| formula | space group | case | method | remark | result |
|---|---|---|---|---|---|
| tetragonal Ti3GaC(100) surface | P4/mbm | film 11.6 angstroms in thickness | r2SCAN | - | density of states within about 0.2 eV of the Fermi level 0.784 states/eV per atom |
| monoclinic Li2HgHF6(100) surface | C2/m | film 5.6 angstroms in thickness | HSE06 | - | density of states within about 0.2 eV of the Fermi level 0.331 states/eV per atom |
| RhAl2 | P-62m | - | LDA | - | density of states within about 0.2 eV of the Fermi level 0.293 states/eV per atom |
| tetragonal MgPd5Al4(110) surface | P4/mmm | film 4.3 angstroms in thickness | HSE06 | doubtful | density of states within about 0.2 eV of the Fermi level 0.352 states/eV per atom |
| rhombohedral Ca2LaN2(11-20) surface | R-3m | film 3.7 angstroms in thickness | TASK | - | density of states within about 0.2 eV of the Fermi level 0.224 states/eV per atom |
| Zr2Ni2In | Cmmm | - | LDA | - | density of states within about 0.2 eV of the Fermi level 0.733 states/eV per atom |
| C14 HfFe2(10-10) surface | P6_3/mmc | film 12.6 angstroms in thickness | r2SCAN | - | density of states within about 0.2 eV of the Fermi level 0.612 states/eV per atom; spin polarisation near the Fermi level -18.93 %; largest spin moment on one atom 2.978 μB |
| V2MoAu | P4/nmm | (001) surface, 12.3 Å film | r2SCAN+SOC | - | density of states within about 0.2 eV of the Fermi level 0.808 states/eV per atom |
| orthorhombic Fe3Al2(010) surface | Fdd2 | film 12.3 angstroms in thickness | r2SCAN | doubtful: the cells may differ in a second way, such as a distortion that only some of them made, so their differences needn't come from the stated change | density of states within about 0.2 eV of the Fermi level 0.557 states/eV per atom; spin polarisation near the Fermi level -30.21 %; largest spin moment on one atom 2.620 μB |
| tetragonal SrMgAg5(100) surface | I-4m2 | film 7.2 angstroms in thickness | HSE06 | doubtful | density of states within about 0.2 eV of the Fermi level 0.301 states/eV per atom |
| rhombohedral YNi4Ga2Al(10-10) surface | R-3m | film 5.8 angstroms in thickness | HSE06 | doubtful | density of states within about 0.2 eV of the Fermi level 0.464 states/eV per atom |
| CaY8 | I4/mmm | (110) surface, 7.5 Å film | LDA | - | density of states within about 0.2 eV of the Fermi level 2.294 states/eV per atom |